Simulation summary

YInTeO6 (P321, No. 150) | r²SCAN | total magnetic moment per atom 0.00 μB/atom
Ba2PdRhN2 (Pmmm, No. 47) | r²SCAN | E_f -0.56 eV atom⁻¹